First-principles data

r²SCAN gives magnesium manganese titanium oxide (MgMnTi₂O₆) [#146] a largest atomic moment of 4.05 μB, a magnetisation of 0.00 T and a lead of parallel spins over the best other order of -6 meV per magnetic atom. r2SCAN+U gives copper gallium fluoride (CuGaF₆) [#148] a largest atomic moment of 1.26 μB, a magnetisation of 0.00 T and a lead of parallel spins over the best other order of -1 meV per magnetic atom.